Task: estimate the r²SCAN result for a D022 ZrAl3(100) slab (4.0 Å film) (remark: doubtful: it includes the strain energy of another functional's geometry).
Answer: surface energy 1.8 J/m2

Task: estimate the GGA-PBE result for the (110) surface of zinc-blende InSb (F-43m) (9.1 Å film) (remark: doubtful: it includes the strain energy of another functional's geometry).
Answer: surface energy 0.3 J/m2

Q: What does PET-OMat-S (machine-learned potential) give for a KSb(010) slab (P21/c, #14) (17.7 Å film)?
A: The surface energy is 0.2 J/m2.

Task: estimate the Vashishta (force field) result for the (0001) surface of α-quartz SiO2 (P3221) (11.0 Å film).
Answer: surface energy 0.3 J/m2
As measured, SiO2 (quartz, P3121) has a mean surface energy of 0.78 J/m² (powder).

Q: What does GGA-PBEsol give for a ZrTiN(100) slab (Cmmm, #65) (6.9 Å film)?
A: The surface energy is 2.2 J/m2.

Task: estimate the SevenNet-l3i5 (machine-learned potential) result for a TaNbO5(010) slab (Cm, #8) (9.6 Å film).
Answer: surface energy 0.7 J/m2

Q: What does SevenNet-0 (machine-learned potential) give for a ZrGaH3(001) slab (Cmcm, #63) (10.9 Å film) (remark: doubtful: the cells may differ in a second way, such as a distortion that only some of them made, so their differences needn't come from the stated change)?
A: The surface energy is 0.7 J/m2.

Task: estimate the MACE-MPA-0 (machine-learned potential) result for the (100) surface of HfZrNbN3 (P21/m) (5.6 Å film).
Answer: surface energy 2.2 J/m2

Task: estimate the r²SCAN result for a TiNbC2(11-20) slab (R-3m, #166) (4.6 Å film).
Answer: surface energy 3.7 J/m2

Q: What does GGA-PBE give for a TiW(001) slab (P21/m, #11) (10.3 Å film) (remark: doubtful: it includes the strain energy of another functional's geometry)?
A: The surface energy is 2.5 J/m2.

Task: estimate the GGA-PBE result for the (11-20) surface of TaNbN2 (P-6m2) (5.9 Å film).
Answer: surface energy 2.9 J/m2

Task: estimate the GGA-PBEsol result for a B1 InN(110) slab (9.8 Å film).
Answer: surface energy 1.7 J/m2

Q: What does PBE+D4 give for a Cd2SSe(11-20) slab (R3m, #160) (6.3 Å film) (remark: doubtful: it includes the strain energy of another functional's geometry)?
A: The surface energy is 0.5 J/m2.

Q: What does GGA-PBEsol give for a Sb4AsPS4(010) slab (Cm, #8) (7.9 Å film)?
A: The surface energy is 0.5 J/m2.

Task: estimate the r²SCAN result for a zinc blende AlP(110) slab (F-43m, #216) (9.7 Å film).
Answer: surface energy 1.0 J/m2

Task: estimate the PET-OMAD-S (machine-learned potential) result for the (001) surface of MgGeO3 (C2/m) (5.7 Å film).
Answer: surface energy 1.1 J/m2

Q: What does WC give for a Ti4CN3(110) slab (P4/mmm, #123) (10.6 Å film) (remark: doubtful: it includes the strain energy of another functional's geometry)?
A: The surface energy is 1.7 J/m2.

Q: What does r²SCAN give for a LaCo2Ge2(100) slab (I4/mmm, #139) (8.0 Å film)?
A: The surface energy is 1.4 J/m2.

Task: estimate the GGA-PBEsol result for an In3P2Sb(100) slab (I-4m2, #119) (4.3 Å film).
Answer: surface energy 0.5 J/m2

Q: What does r²SCAN give for the (100) surface of TaWN2 (Pmn21) (6.1 Å film) (remark: doubtful: it includes the strain energy of another functional's geometry)?
A: The surface energy is 1.0 J/m2.

Q: What does LDA give for a LiFe6Ge4(0001) slab (R-3m, #166) (19.1 Å film) (remark: doubtful: it includes the strain energy of another functional's geometry)?
A: The surface energy is 2.0 J/m2.

Task: estimate the CHGNet 0.3.0+D3(BJ) (machine-learned potential) result for a β-Si3N4(0001) slab (P63/m, #176) (7.3 Å film).
Answer: surface energy 2.7 J/m2
As measured, Si3N4 (phase not stated) has a mean surface energy of 1.8 J/m² (clean powder).

Q: What does SevenNet-l3i5 (machine-learned potential) give for the (001) surface of TiO2-II (Pbcn) (4.9 Å film)?
A: The surface energy is 0.8 J/m2.
Measurements on TiO2 (rutile, P42/mnm) find a mean surface energy of 2.2 J/m² (anhydrous surface).

Task: estimate the PET-MAD-S 1.6 (machine-learned potential) result for a NaMoSO(11-20) slab (R3m, #160) (6.1 Å film) (remark: doubtful: the cells may differ in a second way, such as a distortion that only some of them made, so their differences needn't come from the stated change).
Answer: surface energy 0.4 J/m2

Q: What does PET-OMAD-S (machine-learned potential) give for a Re3N(11-20) slab (P-6m2, #187) (4.2 Å film)?
A: The surface energy is 3.7 J/m2.

Q: What does PET-OMat-S (machine-learned potential) give for a TaNbAsP(010) slab (Imm2, #44) (6.8 Å film)?
A: The surface energy is 2.3 J/m2.

Q: What does MACE-MPA-0 (machine-learned potential) give for an Y2Sc3N5(010) slab (Immm, #71) (7.0 Å film)?
A: The surface energy is 1.2 J/m2.

Q: What does GGA-PBE give for a CdZnSeTe(11-20) slab (R3m, #160) (4.3 Å film)?
A: The surface energy is 0.2 J/m2.

Task: estimate the revPBE result for a CsRbSnF6(11-20) slab (P3m1, #156) (9.3 Å film) (remark: doubtful: it includes the strain energy of another functional's geometry).
Answer: surface energy 0.4 J/m2

Task: estimate the GGA-PBEsol result for the (11-20) surface of CoNiCu (P3m1) (3.7 Å film).
Answer: surface energy 2.5 J/m2

Q: What does GGA-PBEsol give for a ZnAsS(010) slab (Pnma, #62) (3.7 Å film)?
A: The surface energy is 0.3 J/m2.

Task: estimate the GGA-PBE result for a BaHfCCl(11-20) slab (R3m, #160) (7.1 Å film).
Answer: surface energy 0.6 J/m2